First-principles data

According to r2SCAN, TaSi4CGe4 in Imm2 has a formation enthalpy of 0.23 eV per atom.
At the r2SCAN level, perovskite NaSbO₃ in Pnma, no. 62 (Pna2_1 starting structure) shows a formation enthalpy of -1.81 eV per atom.
At the PBE level, Cd₂AlNbS₆ in R3, no. 146 shows a formation enthalpy of -0.73 eV per atom.
According to MACE-MPA-0 (machine-learned potential), CdMgSe₂ in P3m1, no. 156 has a formation enthalpy of -0.95 eV per atom.
According to PBE+D3(BJ), Na₂Zn₂CSe in P4mm, no. 99 has a formation enthalpy of -0.06 eV per atom.
At the PBE level, BaCaZr₂O₆ in P4/mmm, no. 123 shows a formation enthalpy of -3.24 eV per atom.
According to revPBE, NbTaC₂ in P4/mmm, no. 123 has a formation enthalpy of -0.65 eV per atom.
At the LDA level, CdGePCl in P3m1, no. 156 shows a formation enthalpy of -0.06 eV per atom.
At the SevenNet-0 (machine-learned potential) level, Hf2Sn2PtTe10 in P3m1 (remark: doubtful: it includes the strain energy of another functional's geometry) shows a formation enthalpy of -0.47 eV per atom.
At the PBE+U level, pyrochlore Y₂Mn₂O₇ shows a formation enthalpy of -2.90 eV per atom.
At the MACE-MPA-0 (machine-learned potential) level, Cu₃Ga in Pmmm, no. 47 shows a formation enthalpy of -0.07 eV per atom.
At the PBE level, Hf₄ZrC₅ in I4/mmm, no. 139 shows a formation enthalpy of -0.99 eV per atom.
At the PBEsol level, SnWO5 in Pmn21 (remark: doubtful: it includes the strain energy of another functional's geometry) shows a formation enthalpy of -1.83 eV per atom.
At the PBE+U level, Rb₅Fe₂MnO₆ in I4̄2d, no. 122 shows a formation enthalpy of -1.55 eV per atom.
At the r2SCAN level, MoTaCSi in R3m, no. 160 shows a formation enthalpy of -0.21 eV per atom.
At the PBE level, MgCd₅O₆ in Cm, no. 8 shows a formation enthalpy of -1.27 eV per atom.
According to PBEsol, InGa₃P₄ in P3m1, no. 156 has a formation enthalpy of -0.32 eV per atom.
At the r2SCAN level, VCuBr₂F in P2/m, no. 10 shows a formation enthalpy of -1.29 eV per atom.
At the PBEsol level, LiRhZn2 in Fm-3m shows a formation enthalpy of -0.38 eV per atom.
At the LAK level, Pb2Si4C3Ge3 in P3m1 (remark: doubtful: it includes the strain energy of another functional's geometry) shows a formation enthalpy of 0.55 eV per atom.
According to r2SCAN+rVV10, L12 MnNi₃ has a formation enthalpy of -0.21 eV per atom.
At the PBE level, Rb₄NiAu₆Si₂ in R3̄m, no. 166 shows a formation enthalpy of -0.28 eV per atom.
At the PBE level, Ge₂SbGaTe₅ in P3m1, no. 156 (remark: doubtful: it includes the strain energy of another functional's geometry) shows a formation enthalpy of -0.14 eV per atom.
At the PBEsol level, Hf₃IrSi₄ in Pm, no. 6 shows a formation enthalpy of -0.68 eV per atom.